GW (G0W0 from PBE) predicts that WS2 (P63/mmc) (+2.4% biaxial strain in the (0001) plane) has a calculated bandgap energy of 1.24 eV. Measurements on unstrained WS2 (2H, P63/mmc) find a band gap of 1.35 eV (single crystal, 300 K, indirect, optical absorption). mBJ gives KTcO4 (potassium technetium oxide) (I41/a, No. 88) (P = 3 GPa) a hole effective mass m_h* harmonically averaged over directions of 4.746 m_0. GGA-PBEsol gives Mo3CrN4 (C2/m) (+1.5% uniaxial strain along [0001], other dimensions held) an average DOS within approximately ±0.4 eV of the Fermi level of 0.552 states/eV per atom, a largest local magnetic moment (spin contribution) of 1.005 Bohr magnetons, a total energy per atom referenced to zero strain of 5.047 meV/atom and a uniaxial stress (+ tensile, − compressive) of 11.45 GPa. GGA-PBEsol predicts that FeRbPBr (Cc, No. 9) (+2% axial strain in the [001] direction) (remark: doubtful) has an average DOS within approximately ±0.2 eV of the Fermi level of 0.652 states/eV per atom, a total energy per atom referenced to zero strain of 2.637 meV/atom and a uniaxial stress (+ tensile, − compressive) of 1.595 GPa. r²SCAN+D3(BJ) gives Sn6PbSi3 (tin lead silicide) (Cm, No. 8) (-4.5% axial strain in the [100] direction) an average DOS within approximately ±0.2 eV of the Fermi level of 0.035 states/eV per atom. GGA-PBE gives brookite (TiO2) ((001) plane strained biaxially by +0.5%) an effective mass of electrons of 1.57 m_0. Experimentally, unstrained TiO2 (anatase, I41/amd) has an electron mass of 1 m_e (approximate). MACE-MPA-0 (machine-learned potential) gives Ba2BiTaO6 (barium bismuth tantalum oxide) (P4/mmm, No. 123) an atomic volume of 16.4 A^3/atom. revTPSS gives Al3B3N4P2 (P3m1) (remark: doubtful: it includes the strain energy of another functional's geometry) a ΔE_f of -0.10 eV atom⁻¹.